DFT results

gaseous propene, C atom (bonded to 2 H and C), isolated molecule / r2SCAN ΔSCF on r2SCAN+rVV10 geometries / EB(C 1s) (E_vac = 0, calibrated to one experimental line): 290.20 eV / shift in C 1s core ionisation energy relative to carbon attached to 4 H in CH4 gas: -0.64 eV / C 1s initial-state shift vs. C bound to 4 H in CH4(g): 0.26 eV / C 1s core-level shift minus its initial-state part, relative to C bonded to 4 H in gas-phase CH4: -0.90 eV
wurtzite ZnO (space group P63mc), S on O's site next to interstitial H, charge +1, Cs symmetry, local vibrational mode: the 3rd highest of 4 found about its light atoms, a bend or wag of H across its bond to O / r2SCAN (remark: further local modes may be missing) / mode kinetic energy fraction on the defect H: 0.86 / squared amplitude of the normalised mass-weighted eigenvector on one O atom at a distance of 0.98 Å from the defect H: 0.12 / tilt of the defect H atom's oscillation direction away from the c-axis: 90 deg
hydroxylated bixbyite In2O3(111) surface with 3.4 bridging OH/nm², band of the O-H stretch of OH bonded to three In (one mode per cell) at the reacting site after the step O-H* + MoO2Cl2 → O-MoO2Cl* + HCl, simulation cell of 1.8 nm² / PBEsol (remark: not checked against measurements; noisy force constants; the product may have lower forms; rough, from few k-points) / IR intensity per cell summed over both in-plane directions: 13 km/mol
cyclo-C(CH2CH3)(O)CHCHCHCHCH adsorption structure on Mo(321) / rev-vdW-DF2 (remark: this method missed its lab check) / formation energy E_f with respect to gaseous CH4, H2O and H2: 4.59 eV